First-principles data

Task: estimate the GGA-PBEsol result for ZrLaAs (#129).
Answer: product of resistivity and electron mean free path in the ab plane 22.61 10⁻¹⁶ Ω m², ρ_0 × λ (∥ c) 38.74 10⁻¹⁶ Ω m², Poisson's ratio from the Hill-averaged bulk and shear moduli 0.346, longitudinal wave velocity of the polycrystalline aggregate 4.161 km s⁻¹, isotropic aggregate V_S 2.018 km s⁻¹ and Debye temperature Θ_D from the average sound velocity 234.3 K

Task: estimate the GGA-PBEsol result for ordered Ba0.5Ca0.5CuSi (#164).
Answer: product of resistivity and electron mean free path in the ab plane 9.896 10⁻¹⁶ Ω m², ρ_0 × λ (∥ c) 25.91 10⁻¹⁶ Ω m², Poisson's ratio from the Hill-averaged bulk and shear moduli 0.301, longitudinal wave velocity of the polycrystalline aggregate 4.685 km s⁻¹, isotropic aggregate V_S 2.499 km s⁻¹ and Debye temperature Θ_D from the average sound velocity 297.9 K

Task: estimate the GGA-PBEsol result for ZrLuPSe (#160) (keeping the ScZrPSe lattice).
Answer: product of resistivity and electron mean free path in the ab plane 34.61 10⁻¹⁶ Ω m² and ρ_0 × λ (∥ c) 69.69 10⁻¹⁶ Ω m²

Q: What does r²SCAN give for SiAs (I4mm) (on the lattice of GeAs)?
A: The product of resistivity and electron mean free path in the ab plane is 8.529 10⁻¹⁶ Ω m² and the ρ_0 × λ (∥ c) is 86.90 10⁻¹⁶ Ω m².

Task: estimate the r²SCAN result for TiNi2Cu (P4/mmm).
Answer: product of resistivity and electron mean free path in the ab plane 10.59 10⁻¹⁶ Ω m² and ρ_0 × λ (∥ c) 33.91 10⁻¹⁶ Ω m²

Q: What does r²SCAN give for TaRuAl (I4mm) (on the lattice of MoRuAl)?
A: The product of resistivity and electron mean free path in the ab plane is 12.31 10⁻¹⁶ Ω m² and the ρ_0 × λ (∥ c) is 13.11 10⁻¹⁶ Ω m².

Task: estimate the r²SCAN result for Ti2HfSb (P4/mmm).
Answer: product of resistivity and electron mean free path in the ab plane 14.49 10⁻¹⁶ Ω m² and ρ_0 × λ (∥ c) 13.11 10⁻¹⁶ Ω m²

Task: estimate the GGA-PBEsol result for AgCd3Ba2 (#166).
Answer: product of resistivity and electron mean free path in the ab plane 12.34 10⁻¹⁶ Ω m², ρ_0 × λ (∥ c) 15.09 10⁻¹⁶ Ω m², Poisson's ratio from the Hill-averaged bulk and shear moduli 0.344, longitudinal wave velocity of the polycrystalline aggregate 2.741 km s⁻¹, isotropic aggregate V_S 1.335 km s⁻¹ and Debye temperature Θ_D from the average sound velocity 147.4 K

Task: estimate the GGA-PBEsol result for AgSrBa (#107).
Answer: product of resistivity and electron mean free path in the ab plane 16.43 10⁻¹⁶ Ω m², ρ_0 × λ (∥ c) 19.46 10⁻¹⁶ Ω m², Poisson's ratio from the Hill-averaged bulk and shear moduli 0.262, longitudinal wave velocity of the polycrystalline aggregate 2.619 km s⁻¹, isotropic aggregate V_S 1.487 km s⁻¹ and Debye temperature Θ_D from the average sound velocity 146.6 K

Task: estimate the r²SCAN result for TaIr2Ga (P4/mmm).
Answer: product of resistivity and electron mean free path in the ab plane 8.778 10⁻¹⁶ Ω m² and ρ_0 × λ (∥ c) 11.42 10⁻¹⁶ Ω m²

Q: What does GGA-PBEsol give for PdAu2Zn (I-4m2) (on the lattice of NiAu2Zn)?
A: The product of resistivity and electron mean free path in the ab plane is 13.65 10⁻¹⁶ Ω m² and the ρ_0 × λ (∥ c) is 6.873 10⁻¹⁶ Ω m².

Q: What does GGA-PBEsol give for ZrGe (#194)?
A: The product of resistivity and electron mean free path in the ab plane is 50.96 10⁻¹⁶ Ω m² and the ρ_0 × λ (∥ c) is 33.49 10⁻¹⁶ Ω m².

Q: What does GGA-PBEsol give for BaMgPt2Al (I-4m2)?
A: The product of resistivity and electron mean free path in the ab plane is 13.74 10⁻¹⁶ Ω m², the ρ_0 × λ (∥ c) is 17.00 10⁻¹⁶ Ω m², the Poisson's ratio from the Hill-averaged bulk and shear moduli is 0.345, the longitudinal wave velocity of the polycrystalline aggregate is 3.668 km s⁻¹, the isotropic aggregate V_S is 1.785 km s⁻¹ and the Debye temperature Θ_D from the average sound velocity is 215.8 K.

Task: estimate the r²SCAN result for Nb2IrRh (P4/mmm).
Answer: product of resistivity and electron mean free path in the ab plane 5.778 10⁻¹⁶ Ω m² and ρ_0 × λ (∥ c) 8.837 10⁻¹⁶ Ω m²

Task: estimate the LAK result for body-centered cubic Mo (uniaxial ε_[001] = +3%, ε_⊥ = 0).
Answer: product of resistivity and electron mean free path in the ab plane 7.247 10⁻¹⁶ Ω m², ρ_0 × λ (∥ c) 7.279 10⁻¹⁶ Ω m², energy difference ΔE with respect to the unstrained lattice 18.47 meV per atom and σ (uniaxial, tension positive) 12.27 GPa

Task: estimate the GGA-PBEsol result for RhRu (#141).
Answer: product of resistivity and electron mean free path in the ab plane 3.847 10⁻¹⁶ Ω m² and ρ_0 × λ (∥ c) 4.433 10⁻¹⁶ Ω m²

Task: estimate the r²SCAN result for TaGe2 (#139).
Answer: product of resistivity and electron mean free path in the ab plane 12.35 10⁻¹⁶ Ω m² and ρ_0 × λ (∥ c) 18.15 10⁻¹⁶ Ω m²

Q: What does GGA-PBEsol give for Pt (#166)?
A: The product of resistivity and electron mean free path in the ab plane is 3.760 10⁻¹⁶ Ω m², the ρ_0 × λ (∥ c) is 5.869 10⁻¹⁶ Ω m² and the energy relative to fcc is 41.61 meV per atom.

Q: What does r²SCAN give for ZnCuNiLa (#160) (keeping the YNiCuZn lattice)?
A: The product of resistivity and electron mean free path in the ab plane is 9.760 10⁻¹⁶ Ω m² and the ρ_0 × λ (∥ c) is 20.49 10⁻¹⁶ Ω m².

Q: What does GGA-PBEsol give for Pt2Ir (#164)?
A: The product of resistivity and electron mean free path in the ab plane is 4.320 10⁻¹⁶ Ω m² and the ρ_0 × λ (∥ c) is 4.316 10⁻¹⁶ Ω m².

Q: What does r²SCAN give for 3C-Ag ((111) biaxial strain, ε = +1.5%)?
A: The product of resistivity and electron mean free path in the ab plane is 8.699 10⁻¹⁶ Ω m², the ρ_0 × λ (∥ c) is 8.421 10⁻¹⁶ Ω m², the energy difference ΔE with respect to the unstrained lattice is 3.615 meV per atom and the direction-averaged in-plane stress σ_ip (positive for tension) is 2.362 GPa.

Task: estimate the GGA-PBEsol result for AgRuLa2C (#123).
Answer: product of resistivity and electron mean free path in the ab plane 19.01 10⁻¹⁶ Ω m², ρ_0 × λ (∥ c) 10.60 10⁻¹⁶ Ω m², Poisson's ratio from the Hill-averaged bulk and shear moduli 0.327, longitudinal wave velocity of the polycrystalline aggregate 4.437 km s⁻¹, isotropic aggregate V_S 2.250 km s⁻¹ and Debye temperature Θ_D from the average sound velocity 269.8 K

Task: estimate the GGA-PBEsol result for Zn2Ba3 (#164).
Answer: product of resistivity and electron mean free path in the ab plane 15.32 10⁻¹⁶ Ω m², ρ_0 × λ (∥ c) 21.98 10⁻¹⁶ Ω m², Poisson's ratio from the Hill-averaged bulk and shear moduli 0.266, longitudinal wave velocity of the polycrystalline aggregate 2.560 km s⁻¹, isotropic aggregate V_S 1.445 km s⁻¹ and Debye temperature Θ_D from the average sound velocity 142.5 K

Task: estimate the GGA-PBEsol result for CdAgY4 (#123).
Answer: product of resistivity and electron mean free path in the ab plane 11.23 10⁻¹⁶ Ω m², ρ_0 × λ (∥ c) 53.85 10⁻¹⁶ Ω m², Poisson's ratio from the Hill-averaged bulk and shear moduli 0.321, longitudinal wave velocity of the polycrystalline aggregate 3.731 km s⁻¹, isotropic aggregate V_S 1.915 km s⁻¹ and Debye temperature Θ_D from the average sound velocity 213.8 K

Task: estimate the TM result for Cs (R-3m).
Answer: product of resistivity and electron mean free path in the ab plane 29.35 10⁻¹⁶ Ω m² and ρ_0 × λ (∥ c) 28.75 10⁻¹⁶ Ω m²

Q: What does GGA-PBEsol give for Ag5La (#191)?
A: The product of resistivity and electron mean free path in the ab plane is 22.97 10⁻¹⁶ Ω m², the ρ_0 × λ (∥ c) is 8.221 10⁻¹⁶ Ω m², the Poisson's ratio from the Hill-averaged bulk and shear moduli is 0.349, the longitudinal wave velocity of the polycrystalline aggregate is 3.831 km s⁻¹, the isotropic aggregate V_S is 1.845 km s⁻¹ and the Debye temperature Θ_D from the average sound velocity is 225.8 K.

Task: estimate the r²SCAN result for AuPt3 (#187).
Answer: product of resistivity and electron mean free path in the ab plane 4.891 10⁻¹⁶ Ω m² and ρ_0 × λ (∥ c) 13.41 10⁻¹⁶ Ω m²

Q: What does r²SCAN give for ScTe (#129)?
A: The product of resistivity and electron mean free path in the ab plane is 14.33 10⁻¹⁶ Ω m² and the ρ_0 × λ (∥ c) is 75.27 10⁻¹⁶ Ω m².

Task: estimate the GGA-PBEsol result for CuYSi (#129).
Answer: product of resistivity and electron mean free path in the ab plane 18.84 10⁻¹⁶ Ω m², ρ_0 × λ (∥ c) 38.20 10⁻¹⁶ Ω m², Poisson's ratio from the Hill-averaged bulk and shear moduli 0.247, longitudinal wave velocity of the polycrystalline aggregate 5.771 km s⁻¹, isotropic aggregate V_S 3.347 km s⁻¹ and Debye temperature Θ_D from the average sound velocity 423.2 K

Task: estimate the r2SCAN+rVV10 result for NiSrSi2 (#166).
Answer: product of resistivity and electron mean free path in the ab plane 14.90 10⁻¹⁶ Ω m² and ρ_0 × λ (∥ c) 27.67 10⁻¹⁶ Ω m²

Q: What does r²SCAN give for InAg2Pt (#119)?
A: The product of resistivity and electron mean free path in the ab plane is 9.681 10⁻¹⁶ Ω m² and the ρ_0 × λ (∥ c) is 8.276 10⁻¹⁶ Ω m².

Task: estimate the r²SCAN result for ZnAu3 (#123).
Answer: product of resistivity and electron mean free path in the ab plane 8.819 10⁻¹⁶ Ω m² and ρ_0 × λ (∥ c) 9.595 10⁻¹⁶ Ω m²